Calculated properties

r2SCAN+rVV10 with HSE06 band edges gives F-43m ZnSe(110) on Fm-3m MgO(100) a valence band discontinuity ΔE_v (positive if higher in ZnSe) of 0.49 eV and a conduction band discontinuity ΔE_c (positive if higher in ZnSe) of -3.86 eV.
r2SCAN meta-GGA predicts that a NbAl3/3C-SiC(001) stack has an interfacial energy of 2.45 J/m².
r2SCAN+rVV10 predicts that P4/mmm FeNi(100) grown on P-3m1 La2O3(0001) (remark: this method failed a lab check: work of separation) has a work of separation of 1.83 J/m².
r2SCAN+rVV10 predicts that the 2D heterostructure ZrNBr/phosphorene has an interlayer adhesion energy of 15.41 meV/Å^2, a vertical distance between the layers of 3.514 Å and a potential step due to the interface dipole of -0.088 eV.
r2SCAN meta-GGA predicts that amorphous Lu2O3 on Ga2AsSb (remark: a learned potential made the glass; this method failed its lab check) has a density of the insulating layer of 9.266 g/cm3 and an insulator ε_∞ of 3.665.
r2SCAN+rVV10 predicts that bilayer As2S3 (remark: this method failed a lab check: work of separation) has a work of separation of 0.264 J/m².
r2SCAN+rVV10 with HSE06 band edges predicts that HfN(100)/ZrS2 monolayer (remark: this method failed a lab check: a barrier's change between two contacts, against spectra) has an electron barrier height of 0.312 eV and a hole barrier height of 1.674 eV.
r2SCAN+rVV10 gives I41/amd Sn(110) grown on P6322 CaTa4O11(10-12) (remark: this method failed a lab check: work of separation) a work of separation of 0.62 J/m².